Simulation summary

Task: estimate the LAK on r2SCAN geometries result for an In atom (bonded to 5 O at 2.06 to 2.27 Å) (the higher in coupling of 2 such) in low-density amorphous InGaZnO4 (5.24 g/cm³) (non-defective cell, melt-quench realization 5) (remark: such values missed their lab check, which had only other elements; a learned potential made the glass).
Answer: ¹¹⁵In NMR quadrupolar coupling parameter C_Q 291 MHz